Within DFT (r2SCAN), ScAl7N8 in P3m1 (remark: without LO-TO splitting) is found to have an ω_max(Γ) of 770 1/cm.
ZrSn2O6 in Pnnm was studied in DFT (r2SCAN), where its decomposition energy (negative if stable) equals 27 meV per atom.